| Formula | Space group | Theory | Effective LO phonon energy ħω_LO [meV] |
|---|---|---|---|
| Ba2P7Br | P21/m, monoclinic | r2SCAN+rVV10 and r2SCAN | 17 |
| Ca2InVO6 | P21/c, monoclinic | DFT (r2SCAN) | 75 |
| Ag3P11 | Cm, monoclinic | DFT (r2SCAN) | 21 |
| CdS | R3m, rhombohedral | r2SCAN+rVV10 and r2SCAN | 37 |